Calculated properties

Within DFT (r2SCAN), Al5NiCoRu3 (No. 99) (remark: doubtful: it includes the strain energy of another functional's geometry) is found to have a formation enthalpy of -0.70 eV atom⁻¹.